According to rev-vdW-DF2, a bilayer of α-In2Se3-type In2Te3 (fourfold side down) sliding from AbBcA BcCaB to AbBcA CaAbC stacking (sites lettered from the bottom, anions in capitals) (remark: not checked against measurements; rough, as the gap is nearly or fully closed; a layer's own planes slip at some shifts, so it may keep its form only by symmetry; sensitive to the choice of valence shells; a change to the β form may be easier than sliding) has a sliding barrier (out of AbBcA BcCaB stacking) of 42.39 meV per unit cell, a sliding barrier per area (out of AbBcA BcCaB stacking) of 2.590 meV/Å² and a sliding barrier (out of AbBcA CaAbC stacking) of 19.30 meV per unit cell.
At the optB86b-vdW level, the AbBcBbA BcCaCcB → AbBcBbA CaAbAaC interlayer slide in parallel bilayer MoSi2N4 (under a vertical pressure of 8 GPa, sites lettered from the bottom, anions in capitals) (remark: not checked against measurements; this method probably binds layers somewhat too strongly) shows a potential energy barrier for sliding one layer over the other of 38.26 meV per unit cell and an activation energy per unit area for layer sliding of 5.243 meV/Å².